DFT results

Al2AsSb [P-4m2], at 1 GPa | WC | hole effective mass (harmonic mean over directions): 0.189 m0
Ga₂InN₃ [P3m1] | TPSS (remark: doubtful: the gap is so narrow that the bands may be inverted) | hole effective mass (harmonic mean over directions): 0.141 m0
calcite CaCO₃, P = 10 GPa | PBE | hole effective mass (harmonic mean over directions): 2.355 m0
GaP, +1.6% (001) biaxial strain, out-of-plane dimension fixed | PBEsol | hole effective mass (harmonic mean over directions): 0.190 m0 | strain energy per atom: 5.557 meV/atom | average in-plane stress (tensile positive): 2.852 GPa; vs measured: unstrained GaP (cubic, F-43m): hole mass = 0.6 m_e